DFT results

MgSiAsP [I212121, no. 24] / r²SCAN / hole mass (harmonic mean over directions): 0.318 m_e / shear modulus (Hill average): 35.35 GPa / Young's modulus (Hill average): 91.27 GPa / highest zone-centre vibration of the computed cell: 463.9 cm⁻¹ / energy of mixing from MgSiP2 and MgSiAs2 in the I-42d structure: 5.284 meV/atom / Poisson's ratio (Hill average): 0.291
Al2Ga3TlSb6 [P3m1, no. 156] / HSE06 (remark: doubtful: the gap is so narrow that the bands may be inverted) / hole mass (harmonic mean over directions): 0.091 m_e
MgSc2HfO6 [R3] / mBEEF (remark: doubtful) / hole mass (harmonic mean over directions): 4.239 m_e
Pb4Mg2S5Se [Pmm2, no. 25] / r²SCAN / hole mass (harmonic mean over directions): 0.370 m_e
Bi2ScAsSe4Te2 [Cm, no. 8] / rVV10 (remark: doubtful) / hole mass (harmonic mean over directions): 0.404 m_e
Al2AgLiTe2Se2 [C2, no. 5] / r2SCAN+rVV10 (remark: doubtful) / hole mass (harmonic mean over directions): 0.620 m_e
Sn2Ti2Te3SSe4 [P1, no. 1] / TASK / hole mass (harmonic mean over directions): 0.733 m_e
CdNaCsO2 [C2/m, no. 12] / r²SCAN (remark: doubtful) / hole mass (harmonic mean over directions): 2.421 m_e